Computed values

With PBEsol, we obtain for the neutral Sn_i defect in monoclinic B1 La2 Pd6 Sn1 (space group C2/m) (30-atom cell, μ_i = μ_i(pure element)) an E_f of 0.25 eV.
With r2SCAN+SOC, we obtain for the Po_S defect in a sheet of Re2 S1 Se1 Te2 (1/6 substitution) (remark: doubtful: it includes the strain energy of another functional's geometry) a substitutional energy of 1.65 eV.
Calculations on a two-dimensional crystal of Nb3Br8 (triniobium octabromide) with r²SCAN yield a density of states within about 0.4 eV of the Fermi energy of 0.257 states/eV per atom.
With PBEsol, we obtain for stannite Cu2MnSnSe4 (space group I-42m) a density of states within about 0.4 eV of the Fermi energy of 0.242 states/eV per atom, a spin polarisation near the Fermi level of 12.61 % and a highest spin magnetic moment among all atomic sites of 3.994 μB.
With HSE06, we obtain for the (110) surface of tetragonal Nb1 Pt2 (space group I4/mmm) (slab thickness = 9.6 Å) (remark: doubtful) an E_vac − E_F of 4.89 eV.
With r²SCAN, we obtain for GeGa4Se7 (space group Pc) a lattice parameter a of 7.568 Å, a unit-cell parameter b of 6.779 Å and a c of 13.12 Å.
Calculations on tetragonal C2 Ca1 Co1 Fe1 (space group I-4m2) with MACE-MPA-0 (machine-learned potential) yield a C44 of 40.00 GPa and a Voigt-Reuss-Hill Poisson ratio ν_VRH of 0.248.
With HISS, we obtain for tetragonal Ce1 P2 Ru2 (space group I4/mmm) a density of states within about 0.4 eV of the Fermi energy of 0.311 states/eV per atom.
With r2SCAN+D3(BJ), we obtain for the (010) surface of monoclinic K1 Rb1 Se5 (space group Cm) (slab thickness = 8.4 Å) an E_vac − E_VBM of 4.48 eV.
Calculations on tetragonal Br1 I3 Np4 O4 (space group I4mm) with rev-vdW-DF2 (remark: doubtful: the cell and its end members may not have kept one structure) yield a mixing energy relative to NpOI and NpOBr in the P4/nmm structure of 4.252 meV/atom.
Calculations on the Ge_C defect (site 2 of 2) in hexagonal C1 Ca1 Cs1 F1 O3 (space group P-62m) (1/6 substitution) with r2SCANh yield a calculated widest band gap in the vicinity of the Fermi level of 4.949 eV and a calculated energy of the lowest unoccupied state relative to the highest occupied state of 4.949 eV.
Calculations on baddeleyite titania with r2SCAN+rVV10 yield a calculated widest band gap in the vicinity of the Fermi level of 2.771 eV and a calculated energy of the lowest unoccupied state relative to the highest occupied state of 2.771 eV. As measured, TiO2 (phase not stated) has a band gap of 3.03 eV (0 K, direct).
Calculations on a two-dimensional crystal of In8 S3 Se3 Te2 with r²SCAN (remark: doubtful) yield an electron affinity (EA) of 4.15 eV.
With HSE06, we obtain for the neutral Vac_Pt defect (5-fold site) in tetragonal Ag1 Ba2 Pt3 Sn4 (space group P-4m2) (30-atom cell, μ_i = μ_i(pure element)) (remark: doubtful: it includes the strain energy of another functional's geometry) an E_f of 2.34 eV.
Calculations on the (100) surface of tetragonal ordered AlP0.2Sb0.8 (space group I-4) (slab thickness = 9.5 Å) with PBEsol yield an electron affinity (EA) of 4.46 eV.
Calculations on the Se_Te defect (next to 2 Bi, 3 K and 1 Sc) in monoclinic Bi1 K2 Sc1 Te4 (space group P2/m) (1/16 substitution) with HSE06 (remark: doubtful: it includes the strain energy of another functional's geometry) yield a substitutional energy of -0.41 eV.